DFT results

intermetallic Ir2InGa [P4/mmm] / r2SCAN meta-GGA / average DOS within approximately ±0.2 eV of the Fermi level 0.294 states/eV per atom / Fermi-surface average of v_F 8.390 10⁵ m/s
GeSi7 [R3], on the lattice of SnSi7 / r2SCAN meta-GGA / average DOS within approximately ±0.2 eV of the Fermi level 0.041 states/eV per atom
RhGe2 (rhodium germanide) [Fm-3m] / SCAN / average DOS within approximately ±0.2 eV of the Fermi level 0.368 states/eV per atom / Fermi-surface average of v_F 7.903 10⁵ m/s
TiVC (titanium vanadium carbide) [R-3m] / DFT (PBEsol) / average DOS within approximately ±0.2 eV of the Fermi level 0.754 states/eV per atom / polarization-averaged intraband plasma energy 3.036 eV / intraband plasma frequency ω_p (E ∥ ab) 3.397 eV / Drude plasma frequency for light polarized along c 2.136 eV / ρ × λ (directional average) 14.53 10⁻¹⁶ Ω m² / product of resistivity and electron mean free path in the ab plane 11.79 10⁻¹⁶ Ω m²
Sc2B (scandium boride) [P-3m1], in the unit cell of Sc2C / r²SCAN+D3(BJ) / average DOS within approximately ±0.2 eV of the Fermi level 1.263 states/eV per atom / Fermi-surface average of v_F 2.307 10⁵ m/s
Zr4N (zirconium nitride) [Pm-3m] / DFT-LDA / average DOS within approximately ±0.2 eV of the Fermi level 0.763 states/eV per atom
intermetallic ZrGaAl2 [I4/mmm], under 10 GPa pressure / DFT (PBEsol) / average DOS within approximately ±0.2 eV of the Fermi level 0.299 states/eV per atom / Fermi-surface average of v_F 6.715 10⁵ m/s
Hf2ZrGa3 [Cmmm] / DFT (PBEsol) / average DOS within approximately ±0.2 eV of the Fermi level 0.653 states/eV per atom
intermetallic LaAgAu2 [I4/mmm] / mBEEF / average DOS within approximately ±0.2 eV of the Fermi level 0.428 states/eV per atom / Fermi-surface average of v_F 6.707 10⁵ m/s
intermetallic CaZn4 [I4/mmm], in the unit cell of CaAl4 / r2SCAN meta-GGA / average DOS within approximately ±0.2 eV of the Fermi level 0.507 states/eV per atom / polarization-averaged intraband plasma energy 6.837 eV / intraband plasma frequency ω_p (E ∥ ab) 7.045 eV / Drude plasma frequency for light polarized along c 6.399 eV / ρ × λ (directional average) 9.713 10⁻¹⁶ Ω m² / product of resistivity and electron mean free path in the ab plane 8.861 10⁻¹⁶ Ω m²
intermetallic HfPd2Mg [P63/mmc] / LAK / average DOS within approximately ±0.2 eV of the Fermi level 0.563 states/eV per atom
CoAu2AgIn [P3m1] / HSE06 hybrid DFT / average DOS within approximately ±0.2 eV of the Fermi level 0.276 states/eV per atom / spin polarization ratio near the Fermi energy -9.26 % / largest local spin magnetic moment μ_spin 2.045 μB